Simulation summary

1. RbCdInCl₆ (space group P312): r²SCAN CBM effective mass 0.67 m_e